First-principles data

wurtzite AlN co-doped with Sr (4.17% of cation sites) and Ti (4.17% of cation sites), zero pressure, one Al44Sr2Ti2N48 SQS by LDA (remark: the same calculation in r2SCAN+rVV10 missed its lab check) → electromechanical coupling kt² 9.0 %